Computed values

Within r2SCAN+rVV10, a dilute Bi impurity in Sb8Te9 in R-3m, #166 (remark: it replaces Sb) is found to have a heat of solution at saturation of 0.04 eV and a change of volume of 2.2 Å³ per solute atom. Within r2SCAN, a dilute Si impurity in antiperovskite Mn4N (remark: it replaces Mn) is found to have a heat of solution at saturation of 1.25 eV, a change of volume of -1.8 Å³ per solute atom and a solute moment of -0.2 μB. A dilute Co impurity in ScRh3Si7 in R-3c, #167 was studied in r2SCAN (remark: it replaces Rh), where its heat of solution at saturation equals 0.40 eV and its change of volume equals -6.5 Å³ per solute atom. A dilute oxygen-on-nitrogen substitution in Ta5N6 in P6_3/mcm, #193 was studied in r2SCAN, where its heat of solution at saturation equals 1.54 eV and its change of volume equals 1.5 Å³ per solute atom. Within r2SCAN, a dilute Mn impurity in MoP in P-6m2, #187 (remark: it replaces Mo) is found to have a heat of solution at saturation of 0.65 eV, a change of volume of -1.3 Å³ per solute atom and a solute moment of 2.9 μB. A dilute Si impurity in Td-TaIrTe4 was studied in r2SCAN+rVV10 (remark: it replaces Te), where its heat of solution at saturation equals 0.83 eV and its change of volume equals -2.2 Å³ per solute atom. Within r2SCAN, a dilute Sc impurity in L12 Mn3Ge in Pm-3m, #221 (remark: it replaces Mn) is found to have a heat of solution at saturation of 1.28 eV, a change of volume of 11.5 Å³ per solute atom and a solute moment of 0.2 μB. Within r2SCAN, a dilute As solute in SrPtGe in P213 (remark: it replaces Ge) is found to have a heat of solution at saturation of 0.10 eV and a change of volume of -1.4 Å³ per solute atom. A dilute Mn impurity in In2SbAs in P-4m2, #115 was studied in r2SCAN+rVV10 (remark: it replaces In), where its heat of solution at saturation equals 0.86 eV, its change of volume equals -11.5 Å³ per solute atom and its solute moment equals 4.1 μB. A dilute W impurity in Pt2Te3 in R-3m, #166 was studied in r2SCAN+rVV10 (remark: it replaces Pt), where its heat of solution at saturation equals 2.11 eV and its change of volume equals 2.1 Å³ per solute atom. A dilute Zn solute in Co4Pt5 in I4/mmm was studied in r2SCAN (remark: it replaces Co), where its heat of solution at saturation equals 0.35 eV and its change of volume equals 2.6 Å³ per solute atom. Within r2SCAN, a dilute Ni impurity in Mo9Se11 in P6_3/m, #176 (remark: it replaces Mo) is found to have a heat of solution at saturation of 0.37 eV and a change of volume of -1.5 Å³ per solute atom. A dilute Sn impurity in Cu3Au-type Sc3In was studied in r2SCAN (remark: it replaces In), where its heat of solution at saturation equals 0.02 eV and its change of volume equals -0.8 Å³ per solute atom. Within r2SCAN, a dilute Ga impurity in Zr2Si in I4/mcm, #140 (remark: it replaces Si) is found to have a heat of solution at saturation of 0.00 eV and a change of volume of 2.9 Å³ per solute atom. Within r2SCAN, a dilute Mn solute in CaNi4Sn2 in I4/mcm (remark: it replaces Sn) is found to have a heat of solution at saturation of 0.70 eV, a change of volume of -6.1 Å³ per solute atom and a solute moment of 3.8 μB. A dilute Ru impurity in MAX-phase Ti2AlN was studied in r2SCAN (remark: it replaces Al), where its heat of solution at saturation equals 0.99 eV and its change of volume equals -2.0 Å³ per solute atom.